Formula	Case	Functional	Remark	Result
alpha-aluminium oxide	substitutional Be impurity at the Al site (BeAl), charge 0, spin 1/2, about C1 symmetry, nucleus: Al with 6 O at 1.86 to 2.00 Å, 2.0 Å from the atom with the most spin	r2SCAN on HSE06 geometries	-	²⁷Al quadrupolar coupling constant 3.47 MHz; Voronoi atomic spin population ρ -0.006 electrons
wurtzite aluminium nitride	substitutional Ti impurity at the Al site neighboring a substitutional Li impurity at the Al site (TiAl–LiAl), charge +1, spin 1, about C1 symmetry, nucleus: Al with 4 N at 1.87 to 1.90 Å, 3.18 Å from the atom with the most spin	HSE06 hybrid DFT	the ground state is unsure	²⁷Al quadrupolar coupling constant 4.50 MHz; ηQ 0.25; Voronoi atomic spin population ρ -0.001 electrons; l = 0 projected spin population in the atom's PAW sphere -0.003 electrons; net p-electron spin within the atom's projector augmented-wave sphere -0.005 electrons; d-orbital spin population in the atom's PAW sphere 0.004 electrons
m-hafnium dioxide	substitutional W impurity at the Hf site neighboring a substitutional Al impurity at the Hf site (WHf–AlHf), charge -2, spin 3/2, about C1 symmetry, nucleus: Al with 6 O at 1.86 to 2.18 Å, part of the defect, 3.79 Å from the atom with the most spin	PBEsol on HSE06 geometries	-	²⁷Al quadrupolar coupling constant 3.44 MHz; Voronoi atomic spin population ρ 0.006 electrons